DFT results

| crystal | symmetry | functional | mixing enthalpy with respect to P2/m BaZrAl4Ge4 and P2/m BaZrAl4Si4 [meV per atom] |
|---|---|---|---|
| Al4ZrBaSiGe3 | Pm | vdW-DF-C09 | 3.512 |